Simulation summary

At the r2SCAN+D3(BJ) level, the (0001) surface of Ca3Sn (P63/mmc) (8.3 Å film) shows a surface energy of 0.8 J/m².